{"compound": "indium zinc oxide (amorphous, 5 In per 1 Zn)", "system": "In atom (bonded to 5 O; 3.87 Å from the defect) at an O vacancy holding one H (charge +1; as H on metal; the missing O was bonded to 3 In; nearest metals In at 2.0 Å, In at 2.3 Å, In at 2.3 Å, Zn at 3.0 Å and In at 3.4 Å)", "method": "LAK on r²SCAN geometries", "remark": "such values missed their lab check, which had only other elements; a learned potential made the glass", "¹¹⁵In nuclear quadrupole coupling constant (C_Q) [MHz]": 166}
{"compound": "one adsorbed Ta atom on a (111)-oriented Rh substrate compressed by 1.5% along both in-plane directions", "method": "transition-state theory on RPBE with PBEsol's prefactor", "remark": "not checked against measurements", "surface-diffusion hop rate per path, lowest-barrier direction, 25 °C [s⁻¹]": 1.4e+06, "surface-diffusion hop rate per path, lowest-barrier direction, 100 °C [s⁻¹]": 2.5e+07, "surface-diffusion hop rate per path, lowest-barrier direction, 250 °C [s⁻¹]": 6.6e+08, "surface-diffusion hop rate per path, lowest-barrier direction, 400 °C [s⁻¹]": 4.1e+09}
{"compound": "diamond-cubic Ge", "system": "nearest-neighbor N(Ge)–Vac(Ge) pair, at the measured lattice, charge -2, spin 1/2, about Cs symmetry, nucleus: Ge with 4 Ge at 2.45 to 2.47 Å, 4.32 Å from the atom with the most spin, mean of 2 alike", "method": "DD-PBE0 on HSE06 geometries", "remark": "probably depends on the cell's size; sensitive to the k-mesh", "integrated spin magnetization in the atom's Voronoi volume [electrons]": 0.016}
{"compound": "(001)Si/SiO2 structure", "system": "O atom (bonded to 2 Si at 1.63 to 1.64 Å with an angle of 149°; 1.6 Å from the defect's centre; 0.7 Å into the Si from the interface) at a Si dangling bond (backed by two Si and one O) (charge 0; spin moment 1 μB; 1.3 Å into the Si from the interface) in a stack", "method": "hybrid DFT (HSE06)", "remark": "one small model of the interface", "ground-state O partial charge from intrinsic atomic orbitals [e]": -0.88}